Computed values

At the r2SCAN level, nitrogen as an impurity at the asymmetrical 52.2° (3 -4 0)//(2 -11 10) boundary (Σ = 75) in b.c.c. molybdenum (lowest arrangement found, 2.69 solute atoms per nm²) shows a closest N-Mo approach of 2.00 Å, a ⟨q<sub>Bader</sub>⟩ of solute N of -1.48 e and a mean Voronoi volume V<sub>Vor</sub> per N impurity atom of 10.8 Å³.